DFT results

rev-vdW-DF2 run on SiH3SiH2SiH2 adsorbed on Si-terminated NbSi2(10-12) precovered with 7.8 CH3 per nm², 1.53 nm² cell (remark: this method missed its lab check on clean surfaces; the surface itself rearranges; an adsorbed state may be short-lived; may include a further rebuilding of the surface) finished: formation energy w.r.t. SiH4(g) + H2(g) = -0.06 eV, change in adsorption energy relative to the clean surface (positive = weaker binding) = 1.64 eV
rev-vdW-DF2 run on Ni(Me-amd) adsorbed on Al-terminated NiAl(100), Me-amd: N,N'-dimethylacetamidinate (remark: this method missed its lab check) finished: formation energy relative to Ni(s), CH4(g), NH3(g) and H2(g) = 1.59 eV
DFT (r2SCAN) run on H interstitial near the interface of SiO2 on both c-plane faces of 4H-SiC (model no. 3), 3.1 Å into the amorphous SiO2 from interface 1, the Si face, (0001), of 4H-SiC against SiO2, bonded to 1 O at charge +1, bonded to 1 Si at charge -1, Fermi level at the VBM of 4H-SiC, against H2 molecules (remark: one site in one model; its rebonding leaves an atom further out short of a bond; the defect moves or rebonds away from this site; not checked against measurements) finished: formation energy, charge state 0 = 1.55 eV
hybrid DFT (HSE06) run on near-interface oxygen vacancy in a-Y2O3/a-SiO2, 2.7 Å into the amorphous Y2O3 from interface 1, at a site bonded to 4 Y, Fermi level at the VBM of amorphous Y2O3, against O2 molecules (remark: one site in one model; not converged with the cell's size; not checked against measurements) finished: formation energy, charge state -2 = 15.71 eV
hybrid DFT (HSE06) run on interstitial O near the interface of SiO2 on the polar faces of Al0.25Ga0.75N, 0.5 Å into the amorphous SiO2 from interface 2, the N face, (000-1), of Al0.25Ga0.75N against SiO2, bonded to 2 Si at charge 0, bonded to 1 Ga + 1 Si at charge -2, Fermi level at the VBM of Al0.25Ga0.75N, against O2 molecules (remark: one site in one model; the defect moves or rebonds away from this site; not checked against measurements) finished: formation energy, charge state 0 = -0.55 eV
hybrid DFT (HSE06) run on V_O near the HfO2/GaAs(110) interface, 4.2 Å into the amorphous HfO2 from interface 1, the upper (110) face of GaAs against HfO2, at a site bonded to 4 Hf, Fermi level at the VBM of GaAs, against O2 molecules (remark: one site in one model; not converged with the cell's size; not checked against measurements) finished: formation energy, charge state +1 = 6.09 eV
r2SCAN+rVV10//rev-vdW-DF2 run on CCCHCHCHCC/Rh(100) adsorption system (remark: the same calculation in rev-vdW-DF2 missed its lab check) finished: formation energy w.r.t. CH4(g) + H2(g) = 7.37 eV
HISS run on near-interface oxygen interstitial in a-HfO2/ML-MoS2, 0.1 Å into the monolayer MoS2 from interface 1, bonded to 1 S at charge 0, bonded to 1 H + 1 Hf at charge -2, Fermi level at the VBM of monolayer MoS2, against O2 molecules (remark: one site in one model; not checked against measurements) finished: formation energy, charge state 0 = -0.65 eV
rev-vdW-DF2 run on CH3C(CH2)(CH3)N adsorbed on Si-terminated Mo3Si(110) precovered with 14.8 Si per nm², 1.35 nm² cell (remark: this method missed its lab check on clean surfaces; the surface itself rearranges; an adsorbed state may be short-lived; the layer has a lower arrangement that the search missed) finished: energy of formation from CH4(g), NH3(g) and H2(g) = 2.09 eV, change in adsorption energy relative to the clean surface (positive = weaker binding) = -0.08 eV
RPBE//rev-vdW-DF2 run on SiH3SiH2SiH2 on the Si-terminated tetragonal WSi2(112) surface at an initial Br coverage of 6.4 atoms/nm², 1.24 nm² cell (remark: the same calculation in rev-vdW-DF2 missed its lab check on clean surfaces; the surface itself rearranges; the layer rearranges into a lower form than its reference) finished: formation energy w.r.t. SiH4(g) + H2(g) = 1.83 eV, change in adsorption energy relative to the clean surface (positive = weaker binding) = 2.06 eV
hybrid DFT (HSE06) run on an O vacancy near the interface of Al2O3 on Al0.25Ga0.75N(0001), 3.1 Å into the amorphous Al2O3 from interface 1, the Ga face, (0001), of Al0.25Ga0.75N against Al2O3, at a site bonded to 3 Al, Fermi level at the VBM of Al0.25Ga0.75N, against O2 molecules (remark: one site in one model; not checked against measurements) finished: formation energy, charge state +1 = 3.79 eV, formation energy, charge state 0 = 6.42 eV
optB88-vdW//rev-vdW-DF2 run on Al(CH3CH(CH2)CH3)Cp adsorbed on Al/Cu-terminated η2-CuAl(001) (axes b < c < a) (remark: the same calculation in rev-vdW-DF2 missed its lab check) finished: formation energy relative to Al(s), CH4(g) and H2(g) = 7.04 eV
r2SCAN+rVV10//rev-vdW-DF2 run on Ti(CH3)2 adsorbed on Si/Ti-terminated C54-TiSi2(131) (axes a < b < c) (remark: the same calculation in rev-vdW-DF2 missed its lab check) finished: formation energy relative to Ti(s), CH4(g) and H2(g) = -0.96 eV
hybrid DFT (HSE06) run on near-interface O vacancy in HfO2/Ge(001), 0.2 Å into the amorphous HfO2 from interface 2, the lower (001) face of Ge against HfO2, at a site bonded to 2 Ge + 1 Hf, Fermi level at the VBM of Ge, against O2 molecules (remark: one site in one model; includes a wider rearrangement of the stack; a lower structure may be missing; not checked against measurements) finished: formation energy, charge state +2 = 3.16 eV
HISS run on O interstitial in amorphous In-Ga-O (In:Ga = 1:5), at a site where it rests at charge 0 as a peroxide ion, with O bonded to Ga at 1.86 Å, Ga at 2.35 Å, and O bonded to Ga at 2.04 Å, Ga at 2.19 Å, In at 2.32 Å, Fermi level at the conduction band minimum, against ½O2 (remark: a learned potential made the glass; not checked against measurements, and a related check on crystals missed; a single hole may be bound too weakly; one site in one model; includes a lasting rearrangement of the glass) finished: formation energy of the defect in the -1 charge state = -0.48 eV
DFT (r2SCAN) run on Si vacancy near the SiO2/Si(111) interface, 4.0 Å into the Si from interface 1, at a site bonded to 4 Si, Fermi level at the VBM of Si, against Si (remark: one site in one model; not checked against measurements) finished: formation energy, charge state 0 = 3.91 eV
RPBE//rev-vdW-DF2 run on SiH3SiH2SiH2 adsorbed on Si-terminated MnP-type RhSi(011) (axes b < a < c) precovered with 4.4 PF3 per nm², 1.58 nm² cell (remark: the same calculation in rev-vdW-DF2 missed its lab check on clean surfaces) finished: formation energy w.r.t. SiH4(g) + H2(g) = 0.91 eV, change in adsorption energy relative to the clean surface (positive = weaker binding) = 1.38 eV
optB88-vdW//rev-vdW-DF2 run on adsorbed cyclo[CCH2CH2CHCHCH2CH2CH] on θ-phase CuAl2(101) with Al/Cu termination (remark: the same calculation in rev-vdW-DF2 missed its lab check) finished: formation energy w.r.t. CH4(g) + H2(g) = 7.54 eV
RPBE//rev-vdW-DF2 run on atomic H adsorbed on Ni/Si-terminated NiSi(111) precovered with 1.9 Me-amd per nm², 1.54 nm² cell, Me-amd: N,N'-dimethylacetamidinate (remark: the same calculation in rev-vdW-DF2 missed its lab check on clean surfaces; the search may have missed a lower arrangement of the layer) finished: E_form (ref. H2(g)) = -0.45 eV
hybrid DFT (HSE06) run on Hf on In's site near the interface of amorphous HfO2 on amorphous In2O3, 4.1 Å into the amorphous In2O3 from interface 1, at a site bonded to 6 O, Fermi level at the VBM of amorphous In2O3, against hcp Hf and tetragonal In (remark: one site in one model; a hybrid's energy for a metal is a doubtful reference; not checked against measurements) finished: formation energy, charge state +1 = -8.09 eV
r2SCAN+rVV10//rev-vdW-DF2 run on Zr(N(CH3)2) adsorbed on Al-terminated D023-ZrAl3(110) (remark: the same calculation in rev-vdW-DF2 missed its lab check) finished: formation energy relative to Zr(s), CH4(g), NH3(g) and H2(g) = 0.93 eV
optB88-vdW//rev-vdW-DF2 run on atomic H adsorbed on Al-terminated RuAl(100) precovered with 2.5 (EtCp) per nm², 1.61 nm² cell (remark: the same calculation in rev-vdW-DF2 missed its lab check on clean surfaces; the layer rearranges into a higher form than its reference, and a lower one may exist; the search may have missed a lower arrangement of the layer) finished: E_form (ref. H2(g)) = 0.13 eV
RPBE//rev-vdW-DF2 run on CH2CH2I(ads) on O-precovered Mo(110) with an O areal density of 10.7 × 10^14 cm⁻², 1.12 nm² cell (remark: the same calculation in rev-vdW-DF2 missed its lab check on clean surfaces; the layer rearranges into a higher form than its reference, and a lower one may exist; the layer has a lower arrangement that the search missed) finished: energy of formation from CH4(g), HI(g) and H2(g) = 2.34 eV
r2SCAN+rVV10//rev-vdW-DF2 run on CH2NCH adsorbed on Al-terminated Ni2Al3(10-11) (remark: the same calculation in rev-vdW-DF2 missed its lab check) finished: energy of formation from CH4(g), NH3(g) and H2(g) = 2.14 eV
DFT (r2SCAN) run on substitutional aluminum (Al_Ga) near the interface in an amorphous Al2O3-on-InGaZnO4 stack, both layers amorphous, 4.0 Å into the amorphous InGaZnO4 from interface 1, at a site bonded to 4 O, Fermi level at the VBM of amorphous InGaZnO4, against fcc Al and α-Ga (remark: one site in one model; not checked against measurements) finished: formation energy, charge state 0 = -2.83 eV
HSE06 (relaxed in HSE06) run on an O vacancy in amorphous In-Si oxide (In:Si = 14:1), mean over sites, Fermi level at the conduction band minimum, against ½O2 (remark: a learned potential made the glass; not checked against measurements) finished: formation energy of the defect in the +2 charge state = 1.99 eV
hybrid DFT (HSE06) run on H_i close to the Si(001)–HfO2 boundary, 0.5 Å into the Si from interface 2, the lower (001) face of Si against HfO2, bonded to 1 O at charge +1, bonded to 2 Hf at charge -1, Fermi level at the VBM of Si, against H2 molecules (remark: one site in one model; not checked against measurements) finished: formation energy, charge state 0 = 1.63 eV
DFT (r2SCAN) run on interstitial O near the interface of HfSiO4 on Si(001), 0.5 Å into the Si from interface 2, the lower (001) face of Si against HfSiO4, bonded to 3 Si at charge +2, bonded to 2 Si at charge -2, Fermi level at the VBM of Si, against O2 molecules (remark: one site in one model; its rebonding leaves an atom further out short of a bond; not checked against measurements) finished: formation energy, charge state -1 = -0.65 eV, formation energy, charge state -2 = 0.11 eV
DFT (r2SCAN) run on near-interface nitrogen vacancy in a-Al2O3/a-Si3N4, 4.1 Å into the amorphous Si3N4 from interface 2, at a site bonded to 2 Si, Fermi level at the VBM of amorphous Si3N4, against N2 molecules (remark: one site in one model; its rebonding leaves an atom further out short of a bond; not converged with the cell's size; not checked against measurements) finished: formation energy, charge state +3 = 1.12 eV
HISS run on interstitial Ga near the interface of amorphous HfO2 on amorphous InGaZn4O7, 4.0 Å into the amorphous InGaZn4O7 from interface 2, bonded to 5 O at charge +3, Fermi level at the VBM of amorphous InGaZn4O7, against α-Ga (remark: one site in one model; includes a wider rearrangement of the stack; not converged with the cell's size; a hybrid's energy for a metal is a doubtful reference; not checked against measurements) finished: formation energy, charge state +3 = -10.45 eV
r2SCAN+rVV10//rev-vdW-DF2 run on atomic H on mixed-terminated (Al/Rh) RhAl(110) precovered with 15.8 Al/nm², 1.01 nm² cell (remark: the same calculation in rev-vdW-DF2 missed its lab check on clean surfaces; the surface itself rearranges) finished: E_form (ref. H2(g)) = 0.00 eV, change in adsorption energy relative to the clean surface (positive = weaker binding) = 0.60 eV
DFT (r2SCAN) run on O interstitial in 5:1:3 (In:Ga:Zn) amorphous In-Ga-Zn oxide, at a site where it rests at charge 0 as a peroxide ion, with O bonded to Zn at 2.03 Å, In at 2.18 Å, In at 2.65 Å, and O bonded to In at 2.10 Å, In at 2.16 Å, Fermi level at the conduction band minimum, against ½O2 (remark: a learned potential made the glass; not checked against measurements, and a related check on crystals missed; one site in one model) finished: formation energy of the defect in the -2 charge state = -0.19 eV